{"formula": "calcite-type AlBO3", "sg": "R-3c", "xc": "DFT-PBE", "C33 [GPa]": 315.6, "C44 [GPa]": 103.8, "ν_VRH": 0.228, "vL (polycrystal) [km s⁻¹]": 10.46, "isotropic aggregate VS [km s⁻¹]": 6.205, "θD from elastic constants [K]": 1016}
{"formula": "Co2PtPd", "sg": "Pmmm", "xc": "SevenNet-0 (machine-learned potential)", "bulk modulus B0 [GPa]": 190}
{"formula": "Cu2SnAg", "sg": "P-6m2", "xc": "DFT-r2SCAN", "volume [Å3/atom]": 17.8}
{"formula": "TiNbAl6", "sg": "C2/m", "xc": "PET-OMat-S (machine-learned potential)", "remark": "without LO-TO splitting", "ω_max(Γ) [cm⁻¹]": 342}